Simulation summary

BiTe2 (space group C2/m), sheet, 1 layer; HISS; calculated band gap: 1.37 eV
TaNb₄Ga₃ (space group I4/mcm, tetragonal); DFT (PBEsol); calculated band gap: 0.00 eV
Sc₂SbAsO₈ (space group P-1, triclinic); DFT (PBEsol); atomic volume: 11.2 Å³/atom
CdZn₂S₃ (space group P31m, trigonal); PET-OMAD-S (machine-learned potential); atomic volume: 21.0 Å³/atom
Mo2CrRuN4 (space group P3m1); DFT (r2SCAN); atomic volume: 9.5 Å³/atom
Ru₃Rh (space group P-6m2, hexagonal); DFT-LDA; density of states N(E) averaged over approximately E_F ± 0.4 eV: 0.944 states/eV per atom
Sc₅SbSe₅, (100) slab, about 12 Å thick (on the ordered crystal's own axes); DFT (r2SCAN); density of states N(E) averaged over approximately E_F ± 0.2 eV: 0.474 states/eV per atom
InPS (space group P21/m); sX-LDA; calculated band gap: 0.00 eV
ordered Ba₀.₅Sr₀.₅WO₄ (space group I-4m2, tetragonal); SevenNet-l3i5 (machine-learned potential); lowest ω_opt(Γ) (< 0 if imaginary): 54.42 cm-1
Ti₅N₂ (space group P-1, triclinic), neutral V_Ti defect (site 1 of 3), 28-atom cell; hybrid DFT (HSE06); density of states N(E) averaged over approximately E_F ± 0.4 eV: 0.498 states/eV per atom
Mg₃LaRh₈ (space group Cm, monoclinic); r²SCAN+SOC; density of states N(E) averaged over approximately E_F ± 0.4 eV: 0.846 states/eV per atom
YFe₂GeP(100) surface (space group I4mm, tetragonal), 5.8 Å film; DFT (PBEsol) (remark: doubtful); magnetic moment per atom: 0.31 μB/atom